When Ni at the In position (NiIn) in wurtzite indium(III) phosphide [P6$_{3}$mc, No. 186] (1 in 18) is calculated with LDA (remark: doubtful), the net magnetic moment of the simulation cell (spin only) is 1 μB and the maximum local spin moment is 0.441 μB.